formula  symmetry  theory  result
AgKSe3Zr  P21/m  HSE  computed Eg^dir 1.25 eV; computed band gap with SOC 1.12 eV
Br2I4PaRb2  C2/m  HSE  computed Eg^dir 3.27 eV